The Ni interstitial in monoclinic HfO2 (in its lowest form at each charge) was studied in HSE06 (remark: not checked against measurements), where its minimum eigenvalue of the elastic dipole tensor P(q = +2), electron chemical potential at the VBM (positive for a defect that expands the host) equals 2.8 eV, its median eigenvalue of Pij for q = +2 and EF = Ev (positive = lattice expansion) equals 9.0 eV and its maximum eigenvalue of the elastic dipole tensor Pij for q = +2 and EF = E_VBM (positive = expansive) equals 11.7 eV.

cubic BN (F-43m) with C on 6.25% of the B sites (5.3×10²¹ cm⁻³) (periodic array of neutral dopants, at the undoped r2SCAN lattice, site symmetry 3m, no spin-orbit coupling) was studied in TASK on r2SCAN geometries (remark: not checked against measurements; the valence band edge is ill-defined), where its energy of the lowest minority-spin VBM-derived level relative to the undoped VBM equals -1.337 eV, its spectral weight of the lowest-energy component of the split valence band maximum in the minority-spin channel equals 8 %, its shift of the second-lowest minority-spin VBM-derived level upon doping equals -0.124 eV, its 2nd-lowest Ev sublevel spectral weight (minority spin) equals 64 %, its shift on doping of the third-lowest level into which the valence band edge splits, minority spin equals 0.712 eV and its minority-spin spectral-weight fraction of the third-lowest VBM-derived level equals 24 %.

A C atom (in C2H5O; bonded to 3 H and C) of reacted EtOH (split into C2H5O (on Si) and H (on C)) on bare 4H-SiC(11-20) (coverage 0.93 per nm²) was studied in r2SCAN+rVV10 (remark: other products may be lower), where its C-H bond distance equals 1.09 Å, its C–C bond length equals 1.51 Å and its vertical distance above the highest heavy atom of the adsorbate-free surface equals 3.3 Å.

polar orthorhombic (Pca21) Hf0.5Zr0.5O2 with Ti on 12.5% of the cation sites ((111) film at -2% biaxial strain, one quasi-random Hf14Zr14Ti4O64 cell, uniform polarization reversal through the tetragonal structure) was studied in r2SCAN+rVV10 (remark: the tetragonal structure is distorted), where its volume per cation at the transition state equals 32.84 Å3 and its calculated E_gap (at the transition state) equals 3.51 eV.

Within r2SCAN on r2SCAN+rVV10 geometries, intact adsorbed InCl3 on bare alpha-Al2O3 (0001) (coverage 0.73 per nm²) is found to have an adsorbate-induced vacuum level shift relative to the adsorbate-free surface of 0.11 eV.

gaseous CrOCl4 (name: tetrachlorooxochromium) was studied in G0W0@ωB97X-D3(BJ)//ωB97X-D3(BJ) (remark: not checked against measurements; spin-contaminated), where its vertical ionization energy from occupied level 13 (counted from the HOMO, degenerate levels as one) equals 13.8 eV, its vertical ionization energy from occupied level 14 (counted from the HOMO, degenerate levels as one) equals 13.9 eV, its vertical ionization energy from occupied level 15 (counted from the HOMO, degenerate levels as one) equals 14.0 eV, its vertical ionization energy from occupied level 16 (counted from the HOMO, degenerate levels as one) equals 14.6 eV, its vertical ionization energy from occupied level 17 (counted from the HOMO, degenerate levels as one) equals 14.7 eV and its vertical ionization energy from occupied level 18 (counted from the HOMO, degenerate levels as one) equals 14.8 eV.

Ti substituting for Al at the Σ9 (221)[1-10] symmetric tilt grain boundary in CsCl-type RuAl (one solute atom per 0.80 nm²) was studied in PBEsol (remark: not checked against measurements; the fracture surfaces are metastable), where its Rice-Wang ΔW_sep per solute, most favorable free-surface site on either side of the fracture (< 0 embrittling) equals -0.07 eV.

Within HSE06 on r2SCAN geometries, an O atom (bonded to 2 In and 2 Ga; 2.33 Å from the defect) at interstitial H (charge +1; as a hydroxyl; nearest metals Ga at 2.5 Å, In at 2.7 Å, In at 2.7 Å, Ga at 2.8 Å and In at 3.1 Å) in amorphous ternary oxide containing indium and gallium in a mole ratio of 1 to 1 (remark: such values missed their lab check; a learned potential made the glass) is found to have a ¹⁷O NMR quadrupolar coupling parameter C_Q of 2.76 MHz.